## AgNi [No. 221]
r²SCAN results
theoretical density: 10.05 g/cm3
average nearest-neighbor distance: 2.614 Å
a-axis lattice constant: 3.019 Å
mean Ag-site bond distance (CN = 8): 2.614 Å

## WSi [No. 198]
HSE06 results
calculated energy band gap: 0.00 eV

## KNa3Pt2H4 [No. 115]
WC results
single-crystal elastic constant C33: 29.30 GPa
single-crystal elastic constant C44: 4.63 GPa
VRH Poisson's ratio: 0.333
longitudinal wave velocity of the polycrystalline aggregate: 2.720 km s⁻¹
aggregate shear-wave velocity V_S: 1.360 km s⁻¹
Θ_D (elastic): 172.3 K

## Cs2PdH6 [No. 225]
PBEsol results
static dielectric constant ε_0: 5.9

## LaRh2Zn3 [No. 191]
PBEsol results
lowest q = 0 optical phonon frequency ν_opt (minus sign if imaginary): 85.70 cm⁻¹

## Ca4N2HI [No. 166]
r2SCAN+SOC results
calculated energy band gap: 2.30 eV

## Sc2PbS4 [R-3m]
rVV10 results
single-crystal elastic constant C11: 54.97 GPa
single-crystal elastic constant C12: 24.50 GPa
single-crystal elastic constant C13: 18.14 GPa
single-crystal elastic constant C33: 33.31 GPa
single-crystal elastic constant C44: -1.13 GPa

## Cs2KRbAu4Se4 [No. 44]
HISS results
calculated energy band gap: 2.86 eV

## BaS3 [No. 41], under uniaxial strain of +2.4% in the [010] direction
r²SCAN results
a-axis lattice constant: 6.963 Å
lattice constant b: 8.837 Å
cell length c: 7.461 Å
theoretical density: 3.378 g/cm3
average nearest-neighbor distance: 2.343 Å
shortest Ba nearest-neighbour distance: 3.137 Å
measured: unstrained BaS3 (P-421m): density 3.94 g/cm³

## 4Ha-TaSe2, -2% (0001) biaxial strain
rVV10 results
lowest q = 0 optical phonon frequency ν_opt (minus sign if imaginary): 13.93 cm⁻¹

## Li3MoO3F3 [No. 146], -1% (0001) biaxial strain
PBEsol results
remark: without LO-TO splitting
highest-frequency Γ mode without LO–TO splitting: 922 cm⁻¹

## Ta2Ti3Ni [R-3m]
r²SCAN results
heat of formation: -0.09 eV/atom